DFT results

compound  space group  system  method  remark  result  experiment
Ni5Cd  P4/mmm  -  GGA-PBEsol  -  lowest optical phonon at the zone centre (negative if imaginary) 94.10 cm⁻¹  -
trigonal Ba-Al compound Ba3Al2  #164  -  GGA-PBEsol  -  volume 39.5 Å³/atom  -
triclinic BaCaGe4O10  #1  -  rigid-ion Morse (force field)  doubtful  bulk modulus 141 GPa  -
tetragonal Ag-Au-Sn compound AgAuSn2  #123  with the lattice vectors of AgInSn2  HSE  -  density of states within about 0.2 eV of the Fermi level 0.374 states/eV per atom  -
TaPd2  Cmcm  -  GGA-PBEsol  without LO-TO splitting  highest zone-center phonon 218 cm-1  -
rhombohedral Ba-Cu-Zn-Sn compound BaCuZnSn  #160  with the lattice vectors of BaCuZnAl  r²SCAN  -  mean distance to the nearest neighbour 2.728 Å; mean distance from the Sn site to its 6 nearest neighbours 2.632 Å  -
rhombohedral scandium gallium oxide ScGaO3  #167  -  GGA-PBEsol  -  theoretical band gap 3.86 eV  -
orthorhombic Al3As5B2  #44  -1.5% (100) biaxial strain  r²SCAN  -  energy relative to the unstrained cell 6.222 meV/atom; mean in-plane stress, positive in tension -3.566 GPa  -
monoclinic barium thallium indium arsenide Ba4Tl3InAs4  #8  -  GGA-PBEsol  -  lowest optical phonon at the zone centre (negative if imaginary) 44.23 cm⁻¹  -
hexagonal Sr-Cu-Pb compound SrCuPb  #194  -  PET-MAD-S 1.6 (machine-learned potential)  -  lowest optical phonon at the zone centre (negative if imaginary) 50.86 cm⁻¹  -
hexagonal rubidium cesium scandium telluride RbCsSc2Te4  #187  -  LDA  -  formation energy -1.32 eV/atom  -
tetragonal strontium bismuth oxide Sr4Bi2O  #107  -  HSE12  -  theoretical band gap 1.70 eV  -
tetragonal Zr-Ru-Pd-Ga compound ZrRuPdGa  #119  -  r²SCAN  -  resistivity from phonons at 300 K (in the basal plane) 102.4 μΩ cm; resistivity from phonons at 300 K (along c) 7.226 μΩ cm; electron-phonon coupling constant λ 0.286; electrons' mean free path at 300 K 9.451 nm  -
orthorhombic zirconium hafnium titanium oxide Zr2Hf3TiO2  #44  -  GGA-PBEsol  -  bulk modulus 148 GPa  -
trigonal Be3HgS2Te2  #156  -  r²SCAN  -  formation energy -0.55 eV/atom  -
CrB-type VB  Cmcm  -2.4% uniaxial strain along [010], other dimensions held  HSE  -  theoretical band gap 0.00 eV  unstrained VB (Cmcm): band gap 0 eV (metallic, no gap)
Ti3Pt3SnSi2  Imm2  -  PET-OMat-S (machine-learned potential)  -  volume 18.1 Å³/atom  -
rhombohedral magnesium mercury zinc sulfide MgHgZn2S4  #160  -1.2% (0001) biaxial strain  PET-MAD-S 1.6+D3(BJ) (machine-learned potential)  without LO-TO splitting  highest zone-center phonon 397 cm-1  -
rhombohedral Pb4SSnTe4  #160  -  LDA  doubtful: the gap is so narrow that the bands may be inverted  hole mass (harmonic mean over directions) 0.087 m_e  -
trigonal As3Ga4In2Sb3  #156  -  r²SCAN  -  lattice constant a 4.281 Å; lattice constant c 20.96 Å; density 5.483 g/cm³; mean distance to the nearest neighbour 2.545 Å  -
rhombohedral MgSe3Te2Zn4  #160  -1% (0001) biaxial strain  LDA  -  energy relative to the unstrained cell 1.784 meV/atom; mean in-plane stress, positive in tension -1.171 GPa  -
cubic Ni-Ag-Ga-Al compound NiAgGaAl  #216  -  HSE  -  density of states within about 0.2 eV of the Fermi level 0.185 states/eV per atom; mean Fermi velocity 13.67 10⁵ m/s  -
trigonal Ga3InSTe3  #156  -1% (0001) biaxial strain  SCAN+rVV10  -  theoretical band gap 0.80 eV  -
tetragonal Nb-Ru-In compound Nb2Ru3In  #123  -  HSE  -  theoretical band gap 0.00 eV  -